| Formula | Case | Theory | Remark | O 1s binding energy shift in the initial-state approximation, relative to the O mean in the pristine film [eV] | O 1s binding energy shift in the initial-state approximation, relative to the same atom without the defect [eV] |
|---|---|---|---|---|---|
| amorphous InGaZnO4 of low density (4.75 g/cm³) | O atom (bonded to 1 In and 2 Ga; 3.45 Å from the defect) at interstitial H (charge -1; as H on metal; nearest metals Ga at 1.7 Å, Zn at 1.8 Å, Ga at 3.1 Å, In at 3.4 Å and In at 3.5 Å) | DFT-r2SCAN | not checked against measurements; a learned potential made the glass; usually not the lowest form at this charge; without the cell's charged background, about 0.2 eV higher per unit of positive charge; with the core hole its sign may differ | -0.33 | -0.15 |